| formula | space group | case | theory | remark | result |
|---|---|---|---|---|---|
| Si-terminated TaSi$_{2}$(10$\bar{1}$2) with one Ta atom 3.3 Å below the surface replaced by Ge | - | - | rev-vdW-DF2 | metastable, as a structure with a displaced host atom lies lower | signed vertical distance of Ge above the clean slab's top atoms -3.16 angstrom; Ge offset from the lattice site 0.66 angstrom; distance between Ge and the closest Si atom 2.50 angstrom; distance between Ge and the closest Ta atom 2.83 angstrom; q$_{Bader}$(Ge) -0.22 e; maximal displacement magnitude among host atoms 0.33 angstrom |
| gas-phase dissociation AlCl2(hfac) → AlCl(hfac) + Cl | - | hfac: hexafluoroacetylacetonato | r2SCAN-D4//ωB97X-D3(BJ) | not checked against measurements | D_0 4.50 eV |
| amorphous Ga$_{2}$O$_{3}$ | - | Ga atom (bonded to 5 O; 3.95 Å from the defect) at an O vacancy holding one H (charge +1; as H on metal; the missing O was bonded to 3 Ga; nearest metals Ga at 1.8 Å, Ga at 1.9 Å, Ga at 2.4 Å, Ga at 3.3 Å and Ga at 3.6 Å) | r²SCAN | not checked against measurements; a learned potential made the glass; without the cell's charged background, about 0.2 eV higher per unit of positive charge; with the core hole its sign may differ | initial-state Ga 1s core-level binding energy shift relative to the Ga average in the defect-free film 0.04 eV; ΔE$_{B}$(Ga 1s, initial state) with respect to the same site in the defect-free cell 0.20 eV |
| clean MgO(100) | - | surface Mg atom (bonded to 4 O, and to 2 F of the adsorbate; 0.2 Å above the adsorbate-free surface's top heavy atom) beside reacted CF2 (split into CO (with O from the slab, on Mg) and 2 × F (on Mg)), surface coverage 0.71 nm⁻² | r2SCAN on r2SCAN+rVV10 geometries | other products may be lower | ground-state Bader charge of Mg 1.69 e; Mg Bader charge (core-hole state, incl. hole charge) 2.30 e |
| InMe3 adsorbed on Si(100)-(2×1), with one OH and one H on each dimer, and every OH on the same side of the row | - | coverage 0.85 per nm², intact | HSE06-D3//r2SCAN+rVV10 | not checked against measurements | binding energy to the surface (negative if bound) -0.92 eV |
| a-TaN | - | melt-quenched, static structure | LDA + Kubo-Greenwood on PBEsol geometries | the same calculation in r2SCAN missed its lab check on glasses; the true value may be far higher, owing to localization; a learned potential made the glass | residual resistivity 278 μΩ·cm |
| single gas-phase pair of neutral Ne and Nb atoms | - | lowest state found, classical two-body scattering using the repulsive portion of V(R), COM collision energy | scalar-relativistic LDA | not checked against measurements | σ$_{m}$ at 100 eV 3.05 Å²; σ$_{m}$ at 300 eV 1.75 Å²; σ$_{m}$ at 1000 eV 0.896 Å²; σ$_{m}$ at 3000 eV 0.411 Å² |
| h-boron nitride | P6$_3$/mmc | substitutional Er on the B site | DD-RSH-CAM | a charge may not be stable | highest stable defect charge state 2 e |